DFT results

rev-vdW-DF2 predicts that the sublimation Zn2(C10H24N3O)2(Et)2(s) → Zn2(C10H24N3O)2(Et)2(g) (C10H24N3O has SMILES CN(C)CC([O-])(CN(C)C)CN(C)C) (molecular solid, P-1, 1 f.u. per primitive cell) (remark: this method missed its lab check on differences between like compounds; probably too high, as the crystal has no thermal expansion or disorder) has a molar entropy of sublimation at T = 298 K and p = 1 bar of 292 J/(mol K). rev-vdW-DF2 predicts that solid Hf(C8H13O3)2(OiPr)2 (C8H13O3 has SMILES CC([O-])=CC(=O)OC(C)(C)C) (molecular solid crystallizing in C2/c, primitive cell containing 2 formula units) (remark: this method missed its lab check on differences between like compounds; probably too high, as the crystal has no thermal expansion or disorder; a very soft mode may overstate the entropy and pressure) has a molar entropy of sublimation at T = 298 K and p = 1 bar of 281 J/(mol K). rev-vdW-DF2 predicts that solid W(C5H12N2S)(CO)5 (C5H12N2S has SMILES CN(C)C(=S)N(C)C) (molecular solid crystallizing in P21/c, primitive cell containing 4 formula units) (remark: this method missed its lab check on differences between like compounds; probably too high, as the crystal has no thermal expansion or disorder) has a molar entropy of sublimation at T = 298 K and p = 1 bar of 258 J/(mol K). rev-vdW-DF2 predicts that solid Nb(C2H6Se)Cl5 (C2H6Se has SMILES C[Se]C) (molecular crystal, space group Cmc21, 2 formula units per primitive cell) (remark: this method missed its lab check on differences between like compounds; probably too high, as the crystal has no thermal expansion or disorder) has a molar entropy of sublimation at T = 298 K and p = 1 bar of 198 J/(mol K). rev-vdW-DF2 gives solid Al(C7H9N)Cl3 (C7H9N has SMILES Cc1cncc(C)c1) (molecular crystal, space group P-1, Z = 2 in the primitive cell, hypothetical structure based on the Ga analogue) (remark: this method missed its lab check on differences between like compounds; probably too high, as the crystal has no thermal expansion or disorder; a very soft mode may overstate the entropy and pressure) a molar entropy of sublimation at T = 298 K and p = 1 bar of 226 J/(mol K). rev-vdW-DF2 gives solid Ag(C8H23Si3)(C11H20N2) (C8H23Si3 has SMILES CC[Si-]([Si](C)(C)C)[Si](C)(C)C, C11H20N2 has SMILES CC(C)(C)n1[c-][n+](C(C)(C)C)cc1) (molecular solid crystallizing in P-1, primitive cell containing 2 formula units) (remark: this method missed its lab check on differences between like compounds; probably too high, as the crystal has no thermal expansion or disorder; a very soft mode may overstate the entropy and pressure) a molar entropy of sublimation at T = 298 K and p = 1 bar of 281 J/(mol K). rev-vdW-DF2 predicts that solid Rh(cod)(C5H5) (molecular crystal, space group P21/c, Z = 4 in the primitive cell, hypothetical structure based on the Co analogue) (remark: this method missed its lab check on differences between like compounds; probably too high, as the crystal has no thermal expansion or disorder; a very soft mode may overstate the entropy and pressure) has a molar entropy of sublimation at T = 298 K and p = 1 bar of 208 J/(mol K). rev-vdW-DF2 predicts that the process 1/2 W2Br8S2 (solid) → WBr4S (gas) (molecular solid crystallizing in P21/c, primitive cell containing 2 formula units) (remark: this method missed its lab check on differences between like compounds; probably too high, as the crystal has no thermal expansion or disorder; the crystal's vibrations may need more k-points) has a molar entropy of sublimation at T = 298 K and p = 1 bar of 191 J/(mol K). rev-vdW-DF2 predicts that Re(C5H5)(CO)3(s) (molecular crystal, space group P21/c, Z = 4 in the primitive cell, hypothetical structure based on the Mn analogue) (remark: this method missed its lab check on differences between like compounds; probably too high, as the crystal has no thermal expansion or disorder; a very soft mode may overstate the entropy and pressure) has a molar entropy of sublimation at T = 298 K and p = 1 bar of 195 J/(mol K). rev-vdW-DF2 gives solid Ga(PMe3)ClH2 (molecular P21 phase with a 2-formula-unit primitive cell) (remark: this method missed its lab check on differences between like compounds; probably too high, as the crystal has no thermal expansion or disorder) a molar entropy of sublimation at T = 298 K and p = 1 bar of 193 J/(mol K). rev-vdW-DF2 predicts that the process 1/2 W2(O2CCF3)4 (solid) → WC4F6O4 (gas) (molecules joined by long bonds, space group P-1, 1 formula unit per primitive cell, hypothetical packing copied from the Mo analogue) (remark: this method missed its lab check on differences between like compounds; probably too high, as the crystal has no thermal expansion or disorder; a very soft mode may overstate the entropy and pressure) has a molar entropy of sublimation at T = 298 K and p = 1 bar of 280 J/(mol K). rev-vdW-DF2 gives MoF6(s) (molecular solid, space group: Pnma, formula units per primitive cell: 4) (remark: this method missed its lab check on differences between like compounds; probably too high, as the crystal has no thermal expansion or disorder; the volume may be wrong, to judge by measurements) a molar entropy of sublimation at T = 298 K and p = 1 bar of 152 J/(mol K). rev-vdW-DF2 predicts that solid W(C4H6)3 (C4H6 has SMILES C=CC=C) (ordered P63/m representation of a disordered molecular crystal, 2-formula-unit primitive cell, hypothetically packed as in the analogous Mo compound) (remark: this method missed its lab check on differences between like compounds; probably too high, as the crystal has no thermal expansion or disorder) has a molar entropy of sublimation at T = 298 K and p = 1 bar of 180 J/(mol K). rev-vdW-DF2 predicts that the transfer of Nb2Cl10 from the crystal to the gas phase (molecular solid crystallizing in P21/c, primitive cell containing 2 formula units) (remark: this method missed its lab check on differences between like compounds; probably too high, as the crystal has no thermal expansion or disorder) has a molar entropy of sublimation at T = 298 K and p = 1 bar of 202 J/(mol K). rev-vdW-DF2 gives solid Zn(tmeda)Cl2 (molecular solid crystallizing in P21/c, primitive cell containing 4 formula units) (remark: this method missed its lab check on differences between like compounds; probably too high, as the crystal has no thermal expansion or disorder) a molar entropy of sublimation at T = 298 K and p = 1 bar of 204 J/(mol K). rev-vdW-DF2 gives solid Al(C7H13N2)(Me)2 (C7H13N2 has SMILES CN=C(C)C=C(C)[N-]C) (molecular crystal, space group Pmmn, 2 formula units per primitive cell) (remark: this method missed its lab check on differences between like compounds; probably too high, as the crystal has no thermal expansion or disorder) a molar entropy of sublimation at T = 298 K and p = 1 bar of 213 J/(mol K). rev-vdW-DF2 predicts that solid Ru(C6H8)(C6H6) (C6H8 has SMILES C1=CCCC=C1) (molecular crystal, space group P212121, 4 formula units per primitive cell) (remark: this method missed its lab check on differences between like compounds; probably too high, as the crystal has no thermal expansion or disorder; a very soft mode may overstate the entropy and pressure) has a molar entropy of sublimation at T = 298 K and p = 1 bar of 207 J/(mol K). rev-vdW-DF2 gives solid Pd(C9H12F6NO2)2 (C9H12F6NO2 has SMILES COCCN=C(C)CC([O-])(C(F)(F)F)C(F)(F)F) (molecular solid, P-1, 1 f.u. per primitive cell) (remark: this method missed its lab check on differences between like compounds; probably too high, as the crystal has no thermal expansion or disorder) a molar entropy of sublimation at T = 298 K and p = 1 bar of 270 J/(mol K). rev-vdW-DF2 gives solid Mo(C5H5)(CO)3H (molecular crystal, space group P21/c, 4 formula units per primitive cell) (remark: this method missed its lab check on differences between like compounds; probably too high, as the crystal has no thermal expansion or disorder) a molar entropy of sublimation at T = 298 K and p = 1 bar of 199 J/(mol K). rev-vdW-DF2 gives the sublimation Hf2(C6H18N4Si)2(NMe2)4(s) → Hf2(C6H18N4Si)2(NMe2)4(g) (C6H18N4Si has SMILES CN(C)[Si]([N-2])(N(C)C)N(C)C) (molecular solid crystallizing in P21/c, primitive cell containing 2 formula units) (remark: this method missed its lab check on differences between like compounds; probably too high, as the crystal has no thermal expansion or disorder) a molar entropy of sublimation at T = 298 K and p = 1 bar of 307 J/(mol K). rev-vdW-DF2 gives the transfer of Nb4Cl16F4 from the crystal to the gas phase (molecular solid, P-1, 1 f.u. per primitive cell) (remark: this method missed its lab check on differences between like compounds; probably too high, as the crystal has no thermal expansion or disorder) a molar entropy of sublimation at T = 298 K and p = 1 bar of 237 J/(mol K). rev-vdW-DF2 gives the sublimation Al2(C2H7N2)2(Me)4(s) → Al2(C2H7N2)2(Me)4(g) (C2H7N2 has SMILES CN(C)[NH-]) (molecular crystal, SG P-1, 1 f.u./primitive cell, hypothetical structure modeled on the Ga analog) (remark: this method missed its lab check on differences between like compounds; probably too high, as the crystal has no thermal expansion or disorder; a very soft mode may overstate the entropy and pressure) a molar entropy of sublimation at T = 298 K and p = 1 bar of 235 J/(mol K). rev-vdW-DF2 predicts that solid Al(PMe3)Cl3 (molecular solid crystallizing in P21/m, primitive cell containing 2 formula units) (remark: this method missed its lab check on differences between like compounds; probably too high, as the crystal has no thermal expansion or disorder) has a molar entropy of sublimation at T = 298 K and p = 1 bar of 204 J/(mol K). rev-vdW-DF2 gives the sublimation reaction 2 Cu(OAc)(s) → Cu2C4H6O4(g) (chain structure, P21/m, Z = 4 (primitive cell)) (remark: this method missed its lab check on differences between like compounds; probably too high, as the crystal has no thermal expansion or disorder; a free molecule has an imaginary mode) a molar entropy of sublimation at T = 298 K and p = 1 bar of 205 J/(mol K).